| crystal | symmetry | system | method | remark | result |
|---|---|---|---|---|---|
| AgCd2AlSe4 | Cm | - | PET-OMAD-S (machine-learned potential) | - | enthalpy of formation -0.5 eV per atom |
| Nb4GaC3 | P6_3/mmc, No. 194 | -0.8% isotropic strain within the (0001) plane | DFT (r2SCAN) | - | relative change in the (0001) interplanar spacing 0.662 % |
| MnAu4CuGa2 | P4/mmm, No. 123 | - | DFT-PBEsol | not the ground state | enthalpy of formation -0.1 eV per atom |
| α-tin(II) pyrophosphate | - | - | DFT (r2SCAN) | - | directionally averaged hole effective mass (harmonic mean) 1.320 m_e |
| CaCu3O4 | Cmmm, No. 65 | - | optB86b-vdW+SOC | - | magnetization M 0.0 μB per atom |
| C14H4Br6N4 | P-1, No. 2 | - | r²SCAN+D3(BJ)-ATM+SOC | doubtful | effective mass of electrons 4.99 m_e |
| Ga3SbN2As2 | Pm, No. 6 | - | MACE-MPA-0 (machine-learned potential) | - | lowest zone-center optical phonon frequency (negative if imaginary) 40.56 cm-1 |
| SnSiO4 | P312 | -3% biaxial strain in the (0001) plane | DFT (r2SCAN) | - | directionally averaged hole effective mass (harmonic mean) 1.090 m_e; ΔE vs. the undeformed cell 10.12 meV per atom; average in-plane stress (tensile positive) -2.271 GPa |
| anticotunnite magnesium germanide | - | -1.6% isotropic strain within the (001) plane | CHGNet 0.3.0 (machine-learned potential) | - | mean atomic volume 20 Å³/atom |
| Tl3SeO4F | I4/mcm, No. 140 | +1.2% strain applied along the [001] axis | DFT-PBEsol | - | effective mass of electrons 0.52 m_e |
| C6H6Br2N2O | P-1, No. 2 | - | r²SCAN+D3(BJ) | doubtful | effective mass of electrons 5.01 m_e |
| TeAsI | C2/m | - | evGW0@r²SCAN | - | calculated smallest direct gap 1.526 eV |